Ba4As (I4/m), neutral As vacancy (V_As), 25-atom supercell, Ba-rich conditions; r2SCAN meta-GGA; formation enthalpy: 0.50 eV
K2NiBr5 (I4mm), neutral Ni vacancy, 32-atom cell, from the pure elements; DFT (PBEsol); formation enthalpy: 1.75 eV
Sn3GeO8 (Cm), neutral Sn vacancy (V_Sn) (site 2 of 3), pure-element reservoirs, 36-atom supercell; PET-OMat-S+D3(BJ) (machine-learned potential); formation enthalpy: 11.17 eV
Rh5Sr2Ge4 (Fmmm), neutral Ge on the Rh site (Ge_Rh) (site 3 of 3), pure-element reservoirs, 33-atom supercell; r2SCAN meta-GGA; formation enthalpy: 2.39 eV
AlAg5 (P4/mmm), neutral Al on the Ag site (Al_Ag) (site 3 of 3), 24-atom supercell, Ag-rich conditions; PET-OMat-S (machine-learned potential); formation enthalpy: -0.02 eV
Ti3AuN (Pm-3m), neutral N vacancy, 35-atom cell, from the pure elements; DFT (PBEsol); formation enthalpy: 4.85 eV
PdHfSi (P2_1/m), neutral Hf vacancy (V_Hf) (next to 5 Hf, 5 Pd and 5 Si), pure-element reservoirs, 36-atom supercell; HSE06 hybrid DFT (remark: doubtful: it includes the strain energy of another functional's geometry); formation enthalpy: 3.90 eV
Sr2Sb2O7 (strontium pyroantimonate) (Imma), neutral Sb vacancy (V_Sb) (site 1 of 2), pure-element reservoirs, 44-atom supercell; r2SCAN+D4; formation enthalpy: 14.65 eV
Al2Ga5InN8 (C222), neutral Ga on the Al site (Ga_Al), pure-element reservoirs, 32-atom supercell; DFT-LDA (remark: doubtful: it includes the strain energy of another functional's geometry); formation enthalpy: 1.88 eV
Pb6Sn2Se3Te5 (Amm2), neutral Te vacancy (site 4 of 4), 32-atom cell, from the pure elements; optB86b-vdW (remark: doubtful: it includes the strain energy of another functional's geometry); formation enthalpy: 2.10 eV
Ga6PAs4Sb (Cm), neutral Ga self-interstitial (Ga_i), pure-element reservoirs, 36-atom supercell; DFT-LDA (remark: doubtful: it includes the strain energy of another functional's geometry); formation enthalpy: 1.76 eV
CoCuSn2 (P-6m2), neutral Sn-on-Cu antisite, 32-atom cell, from the pure elements; r2SCAN+rVV10; formation enthalpy: 1.01 eV
Pt9Ti2Sc (P4/mmm), neutral B at an interstitial site (B_i), pure-element reservoirs, 24-atom supercell; DFT (PBEsol); formation enthalpy: 1.06 eV
Si8C7Ge (F-43m), neutral Si on the C site (Si_C) (site 1 of 2), pure-element reservoirs, 64-atom supercell; mBEEF (remark: doubtful: it includes the strain energy of another functional's geometry); formation enthalpy: 2.27 eV
GeSiO4 (P-42_1m), neutral Si vacancy (V_Si), pure-element reservoirs, 24-atom supercell; DFT-LDA (remark: doubtful: it includes the strain energy of another functional's geometry); formation enthalpy: 14.88 eV
Ga5In2P2As5 (Imm2), neutral In vacancy (V_In) (next to 4 As), pure-element reservoirs, 28-atom supercell; r2SCAN meta-GGA; formation enthalpy: 3.52 eV
AgNi3Ca2Sb4 (P-4m2), neutral Sb vacancy (V_Sb) (site 2 of 3), pure-element reservoirs, 30-atom supercell; HSE06 hybrid DFT (remark: doubtful: it includes the strain energy of another functional's geometry); formation enthalpy: 1.19 eV
AlGa2N2P (Imm2), neutral P on the N site (P_N), pure-element reservoirs, 30-atom supercell; DFT-LDA (remark: doubtful: it includes the strain energy of another functional's geometry); formation enthalpy: 1.42 eV
Au14MnGe (Amm2), neutral Au vacancy (V_Au) (site 6 of 7), pure-element reservoirs, 32-atom supercell; MACE-MPA-0 (machine-learned potential); formation enthalpy: 0.46 eV
Nb2Cu3Al (P63/mmc), neutral Cu vacancy, 36-atom cell, from the pure elements; r2SCAN+D3(BJ)-ATM (remark: doubtful: it includes the strain energy of another functional's geometry); formation enthalpy: 1.92 eV
Zn3Hf5 (P4/mmm), neutral Hf vacancy (V_Hf) (14-fold site), 32-atom supercell, Hf-rich conditions; MS-B86bl (remark: doubtful: it includes the strain energy of another functional's geometry); formation enthalpy: 1.97 eV
TiZr2Ba3O9 (P-3m1), neutral Ba self-interstitial (Ba_i), pure-element reservoirs, 30-atom supercell; DFT (PBEsol); formation enthalpy: 7.28 eV
GaInAs2 (I-42m), neutral As on the Ga site (As_Ga) (site 1 of 2), pure-element reservoirs, 32-atom supercell; DFT (PBEsol); formation enthalpy: 1.90 eV
AlInCu2O4 (Pmma), neutral Cu on the In site (Cu_In), pure-element reservoirs, 32-atom supercell; SevenNet-l3i5 (machine-learned potential); formation enthalpy: 2.25 eV
AlTi2 (P-62m), neutral Ti on the Al site (Ti_Al), 36-atom supercell, Al-rich conditions; AM05 (remark: doubtful: it includes the strain energy of another functional's geometry); formation enthalpy: 0.92 eV
InCuNi4 (F-43m), neutral H at an interstitial site (H_i), pure-element reservoirs, 24-atom supercell; HSE06 hybrid DFT (remark: not the ground state; doubtful: it includes the strain energy of another functional's geometry); formation enthalpy: 0.08 eV
Ag2Au9Mn (P4/mmm), neutral Mn on the Au site (Mn_Au) (site 3 of 4), pure-element reservoirs, 24-atom supercell; r2SCAN meta-GGA (remark: not the ground state); formation enthalpy: -0.54 eV
Al8Ag4Y (C2/m), neutral Ag vacancy (V_Ag), pure-element reservoirs, 26-atom supercell; SCAN (remark: doubtful: it includes the strain energy of another functional's geometry); formation enthalpy: 0.55 eV
PbPo (Fm-3m), neutral Pb vacancy, 32-atom cell, Po-rich; DFT-LDA; formation enthalpy: 1.32 eV
NbSeBr3 (P2/c), neutral Nb self-interstitial (Nb_i), pure-element reservoirs, 40-atom supercell; PET-OMat-S+D3(BJ) (machine-learned potential); formation enthalpy: 0.35 eV
Au2KCs3P2 (Pm), neutral P vacancy (V_P) (site 1 of 2), pure-element reservoirs, 32-atom supercell; r2SCAN meta-GGA; formation enthalpy: 2.87 eV
In2Cu9Zr (R-3m), neutral In vacancy (V_In), pure-element reservoirs, 36-atom supercell; HSE06 hybrid DFT (remark: doubtful: it includes the strain energy of another functional's geometry); formation enthalpy: 1.54 eV